Computed values

optB88-vdW//rev-vdW-DF2 gives the reaction MoCp(CO)2(NO)* → MoCp(CO)(NO)* + CO* on Mo(110) precovered with 11.4 H per nm² (1.75 nm² cell) (remark: the same calculation in rev-vdW-DF2 missed its lab check on clean surfaces' barriers; the barrier may be too high, as the path starts above the reactants' lowest state) a transition-state energy referenced to the vapor-phase reactant of -3.97 eV and a TS energy shift, covered minus clean surface, gas-referenced of 1.45 eV.
RPBE//rev-vdW-DF2 gives the reaction Ru(acac)3* → Ru(CH3C(O)CHC(CH2)O)(acac)2* + H* on Ru(0001) precovered with 3.8 NH per nm² (1.59 nm² cell, acac: acetylacetonate) (remark: any barrier to entering the layer is left out) a transition-state energy referenced to the vapor-phase reactant of 2.37 eV.
optB88-vdW//rev-vdW-DF2 predicts that the reaction Rh(C2H4)2(Cp)* → Rh(cyclo[CCHCHCHCH])(C2H4)2* + H* on Rh(111) precovered with 3.8 NH per nm² (periodic surface cell of 1.57 square nanometres) (remark: the same calculation in rev-vdW-DF2 missed its lab check on clean surfaces' barriers; any barrier to entering the layer is left out) has a transition-state energy referenced to the vapor-phase reactant of -0.32 eV.
RPBE//rev-vdW-DF2 gives the bond scission step Si(CH₃)₃(OC(CF₃)(CHC(CF₃)(O)))(ad) → Si(CH₃)₂(OC(CF₃)(CHC(CF₃)(O)))(ad) + CH₃(ad) at the (111) face of Ir a transition-state energy referenced to the vapor-phase reactant of 2.10 eV.